Computed values

hydroxylated m-HfO₂(1̄11) (2.3 terminal + 2.3 bridging OH nm⁻²) after 4.6 nm⁻² OH → Cl exchanges, one impact of a neutral 25 eV Ar atom, projectile launched perpendicular to the surface, aimed to miss chlorine at height 1.5 Å by 0.71 Å and hafnium at depth 0.8 Å by 0.86 Å, 0 K substrate, negative depths lie above the highest host atom by r2SCAN molecular dynamics (remark: one trajectory, not a mean) → instantaneous depth of the bombarding particle 38.7 fs into the trajectory -2.13 Å, instantaneous depth of the bombarding particle 50.7 fs into the trajectory -1.79 Å, instantaneous depth of the bombarding particle 78.4 fs into the trajectory -1.47 Å, instantaneous depth of the bombarding particle 107.6 fs into the trajectory -1.90 Å, instantaneous depth of the bombarding particle 151.7 fs into the trajectory -3.36 Å, instantaneous depth of the bombarding particle 179.3 fs into the trajectory -4.35 Å
amorphous SiO₂ carrying 2.1 Me3SiO and 2.1 OH per square nanometre, one impact of a neutral 50 eV Ar atom, projectile launched perpendicular to the surface, aimed to miss hydrogen at height 1.5 Å by 1.65 Å and oxygen at depth 1.2 Å by 0.92 Å, 0 K substrate, negative depths lie above the highest host atom by r2SCAN molecular dynamics (remark: the slab is thin for this impact; one trajectory, not a mean; a learned potential made the glass) → instantaneous depth of the bombarding particle 0.8 fs into the trajectory -3.97 Å, instantaneous depth of the bombarding particle 5 fs into the trajectory -3.32 Å, instantaneous depth of the bombarding particle 9.2 fs into the trajectory -2.67 Å, instantaneous depth of the bombarding particle 13.4 fs into the trajectory -2.02 Å, instantaneous depth of the bombarding particle 17.6 fs into the trajectory -1.38 Å, instantaneous depth of the bombarding particle 21.9 fs into the trajectory -0.73 Å